Computed values

According to r2SCAN with semicore states, an O atom (bonded to 3 In at 2.06 to 2.26 Å) in amorphous In-Ga-Zn oxide (In:Ga:Zn = 3:2:1) (defect-free, quenched sample 8) (remark: such values missed their lab check; a learned potential made the glass; the sign means little, as η is near 1) has a ¹⁷O C_Q of -5.14 MHz.
According to HSE06 on r2SCAN geometries, an O atom (bonded to 3 Ga; 2.96 Å from the defect) at an O vacancy with one H 2.5 Å away (charge +1; as H on metal; the missing O was bonded to 3 Ga; the metals nearest to the vacant site are Ga at 1.8 Å, Ga at 2.2 Å, Ga at 2.3 Å, Zn at 2.8 Å and Ga at 3.1 Å) in amorphous In-Ga-Zn oxide (In:Ga:Zn = 1:4:1) (remark: such values missed their lab check; a learned potential made the glass) has a ¹⁷O C_Q of 6.48 MHz.
At the r2SCAN meta-GGA level, an O atom (bonded to 2 In and 1 Zn; 2.63 Å from the defect) at interstitial H (charge +1; as a hydroxyl; nearest metals In at 2.7 Å, In at 2.7 Å, In at 2.9 Å, Zn at 3.1 Å and In at 3.1 Å) in amorphous In-Ga-Zn-O (In:Ga:Zn = 10:1:1) (remark: such values missed their lab check; a learned potential made the glass) shows a ¹⁷O C_Q of 3.87 MHz and a quadrupolar asymmetry parameter ηQ of 0.07.
According to HSE06 on r2SCAN geometries, an O atom (neighbours Zn at 1.86 Å (which has 4 O), Zn at 1.91 Å (5 O), In at 2.04 Å (5 O); H at 2.17 Å; 2.16 Å from the defect) at an O vacancy with one H 2.5 Å away (charge -1; as H on metal; the missing O was bonded to 1 In and 3 Zn; the metals nearest to the vacant site are Zn at 1.5 Å, Zn at 1.7 Å, In at 2.1 Å, Zn at 2.1 Å and Zn at 3.1 Å) in amorphous In-Zn oxide (In:Zn = 1:3) (remark: such values missed their lab check; a learned potential made the glass; it may ionize in a larger cell; metals trap two of the electrons, and in HSE06 such forms are almost never as stable as charge +1) has a ¹⁷O C_Q of 4.68 MHz and a quadrupolar asymmetry parameter ηQ of 0.35.
According to HSE06 on r2SCAN geometries, an O atom (bonded to 3 Ga; to 4 Ga without the defect; 3.33 Å from the defect) at interstitial H (charge +1; as a hydroxyl; nearest metals Ga at 2.5 Å, Ga at 2.6 Å, In at 2.7 Å, Ga at 3.2 Å and Ga at 3.4 Å) in a-InGaO (In:Ga = 1:5) (remark: such values missed their lab check; a learned potential made the glass; includes a lasting rearrangement of the glass) has a ¹⁷O C_Q of 3.79 MHz.
At the LAK on r2SCAN geometries level, an O atom (bonded to 4 Zn; 3.29 Å from the defect) at an O vacancy (charge +2; the missing O was bonded to 1 In and 2 Zn; nearest metals In at 2.1 Å, Zn at 2.3 Å, Zn at 2.4 Å, Zn at 3.1 Å and Zn at 3.1 Å) in a-InZnO (In:Zn = 1:5) (remark: such values missed their lab check; a learned potential made the glass) shows a ¹⁷O C_Q of 3.99 MHz.
According to r2SCAN meta-GGA, an O atom (bonded to 2 Ga and 2 Zn; 3.55 Å from the defect) at interstitial H (charge +1; as a hydroxyl; nearest metals Zn at 2.3 Å, Zn at 2.4 Å, Zn at 2.4 Å, Zn at 2.6 Å and Ga at 3.6 Å) in a-GaZnO (Ga:Zn = 1:1) (remark: such values missed their lab check; a learned potential made the glass) has a ¹⁷O C_Q of 1.61 MHz and a quadrupolar asymmetry parameter ηQ of 0.54.
At the HSE06 on r2SCAN geometries level, an O atom (of a hydroxyl; neighbours In at 2.18 Å (which has 5 O), In at 2.22 Å (6 O), In at 2.55 Å (6 O); H at 0.971 Å; 0.97 Å from the defect) at interstitial H (charge +1; as a hydroxyl; nearest metals In at 2.6 Å, In at 2.7 Å, In at 2.7 Å, Zn at 2.9 Å and Ga at 2.9 Å) in amorphous In-Ga-Zn-O (In:Ga:Zn = 5:1:6) (remark: such values missed their lab check; a learned potential made the glass; includes a lasting rearrangement of the glass) shows a ¹⁷O C_Q of -5.87 MHz and a quadrupolar asymmetry parameter ηQ of 0.75.
At the r2SCAN with semicore states level, an O atom (bonded to 3 In at 2.05 to 2.15 Å) (the lower in coupling of 2 such) in glassy In2O3 (no defects, quench #7) (remark: such values missed their lab check; a learned potential made the glass) shows a ¹⁷O C_Q of 4.95 MHz.
According to r2SCAN meta-GGA, an O atom (bonded to 3 In and 1 Zn; 3.34 Å from the defect) at interstitial H (charge +1; as a hydroxyl; nearest metals In at 2.4 Å, In at 2.6 Å, In at 2.7 Å, Ga at 2.8 Å and Ga at 2.8 Å) in amorphous In-Ga-Zn-O (In:Ga:Zn = 4:1:1) (remark: such values missed their lab check; a learned potential made the glass; includes a lasting rearrangement of the glass) has a ¹⁷O C_Q of 1.28 MHz and a quadrupolar asymmetry parameter ηQ of 0.39.
According to r2SCAN with semicore states, an O atom (bonded to 4 In at 2.16 to 2.31 Å) in amorphous In-Ga oxide (In:Ga = 2:1) (defect-free, quenched sample 3) (remark: such values missed their lab check; a learned potential made the glass) has a ¹⁷O C_Q of -2.49 MHz.
At the LAK on r2SCAN geometries level, an O atom (bonded to 2 In and 1 Ga; to 2 In, 1 Ga and 1 Zn without the defect; 2.87 Å from the defect) at interstitial H (charge -1; as a hydroxyl; nearest metals Ga at 2.5 Å, In at 2.7 Å, In at 2.8 Å, In at 3.0 Å and Ga at 3.0 Å) in amorphous In-Ga-Zn oxide (In:Ga:Zn = 2:3:1) (remark: such values missed their lab check; a learned potential made the glass; it may ionize in a larger cell; metals trap two of the electrons, and in HSE06 such forms are almost never as stable as charge +1) shows a ¹⁷O C_Q of 5.36 MHz.
According to r2SCAN with semicore states, an O atom (bonded to 2 In and 1 Ga at 1.81 to 2.17 Å) in InGaZnO4 (amorphous, quench rate = 3 K/ps) (no defects, quench #6) (remark: such values missed their lab check; a learned potential made the glass) has a ¹⁷O C_Q of 4.02 MHz.
At the r2SCAN meta-GGA level, an O atom (bonded to 3 In and 1 Ga; 3.80 Å from the defect) at two interstitial H from a split H2 (charge 0; as one H on metal and a hydroxyl; the metals nearest to either H are In at 1.8 Å, Ga at 2.3 Å, In at 2.7 Å, In at 2.7 Å and In at 2.8 Å) in a-InGaO (In:Ga = 1:1) (remark: such values missed their lab check; a learned potential made the glass; the sign means little, as η is near 1) shows a ¹⁷O C_Q of -2.58 MHz and a quadrupolar asymmetry parameter ηQ of 0.99.
According to r2SCAN with semicore states, an O atom (bonded to 1 Ga and 2 Zn at 1.84 to 1.94 Å) (the lower in coupling of 2 such) in a-GaZnO (Ga:Zn = 1:2) (no defects, quench #5) (remark: such values missed their lab check; a learned potential made the glass) has a ¹⁷O C_Q of 5.33 MHz.
According to LAK on r2SCAN geometries, an O atom (bonded to 2 In and 1 Ga; 2.52 Å from the defect) at an O vacancy holding two H (charge +2; as one H on metal and a hydroxyl; the missing O was bonded to 4 In; nearest metals In at 2.1 Å, In at 2.5 Å, In at 2.6 Å, In at 3.1 Å and In at 3.7 Å) in amorphous In-Ga-Zn oxide (In:Ga:Zn = 3:1:1) (remark: such values missed their lab check; a learned potential made the glass) has a ¹⁷O C_Q of 5.06 MHz.
At the r2SCAN meta-GGA level, an O atom (bonded to 3 In and 1 Zn; 3.14 Å from the defect) at interstitial H (charge -1; as H on metal; nearest metals Zn at 1.6 Å, Zn at 1.8 Å, Zn at 2.5 Å, In at 2.9 Å and Zn at 3.3 Å) in amorphous In-Zn oxide (In:Zn = 1:2) (remark: such values missed their lab check; a learned potential made the glass; usually not the lowest form at this charge) shows a ¹⁷O C_Q of -1.99 MHz and a quadrupolar asymmetry parameter ηQ of 0.54.
According to LAK on r2SCAN geometries, an O atom (bonded to 2 In and 1 Zn at 1.90 to 2.08 Å) in amorphous In-Ga-Zn-O (In:Ga:Zn = 2:1:2) (no defects, quench #5) (remark: such values missed their lab check; a learned potential made the glass) has a ¹⁷O C_Q of 4.06 MHz.
According to HSE06 on r2SCAN geometries, an O atom (bonded to 1 Ga and 2 Zn; 2.77 Å from the defect) at an O vacancy with one H 2.3 Å away (charge -1; as H on metal; the missing O was bonded to 1 Ga and 3 Zn; the metals nearest to the vacant site are Zn at 1.3 Å, Ga at 1.5 Å, Zn at 2.0 Å, Zn at 2.4 Å and Zn at 3.5 Å) in amorphous Ga-Zn oxide (Ga:Zn = 1:5) (remark: such values missed their lab check; a learned potential made the glass; metals trap two of the electrons, and in HSE06 such forms are almost never as stable as charge +1) has a ¹⁷O C_Q of 4.74 MHz.
At the r2SCAN meta-GGA level, an O atom (neighbours Ga at 1.86 Å (which has 4 O), In at 2.07 Å (6 O), In at 2.09 Å (6 O); 2.92 Å from the defect) at an O vacancy (charge +2; the missing O was bonded to 4 In; nearest metals In at 2.5 Å, In at 2.6 Å, In at 2.7 Å, In at 2.8 Å and Ga at 2.9 Å) in a-InGaO (In:Ga = 3:1) (remark: such values missed their lab check; a learned potential made the glass) shows a ¹⁷O C_Q of 4.65 MHz and a quadrupolar asymmetry parameter ηQ of 0.34.
According to LAK on r2SCAN geometries, an O atom (bonded to 1 In, 2 Ga and 1 Zn; 2.68 Å from the defect) at interstitial H (charge -1; as a hydroxyl; nearest metals Ga at 2.4 Å, Zn at 2.5 Å, In at 2.6 Å, Zn at 2.8 Å and Zn at 2.8 Å) in amorphous In-Ga-Zn oxide (In:Ga:Zn = 1:3:2) (remark: such values missed their lab check; a learned potential made the glass; metals trap two of the electrons, and in HSE06 such forms are almost never as stable as charge +1) has a ¹⁷O C_Q of -2.92 MHz.
According to r2SCAN with semicore states, an O atom (bonded to 2 Ga and 1 Zn at 1.85 to 2.13 Å) in amorphous In-Ga-Zn-O (In:Ga:Zn = 1:3:6) (no defects, quench #5) (remark: such values missed their lab check; a learned potential made the glass) has a ¹⁷O C_Q of 4.73 MHz.
At the r2SCAN with semicore states level, an O atom (bonded to 2 In and 2 Zn at 1.99 to 2.20 Å) in amorphous In-Zn oxide (In:Zn = 1:1) (defect-free, quenched sample 5) (remark: such values missed their lab check; a learned potential made the glass) shows a ¹⁷O C_Q of -3.28 MHz.
At the r2SCAN with semicore states level, an O atom (bonded to 3 Ga at 1.86 to 1.96 Å) in a-InGaO (In:Ga = 1:2) (no defects, quench #8) (remark: such values missed their lab check; a learned potential made the glass) shows a ¹⁷O C_Q of 4.01 MHz.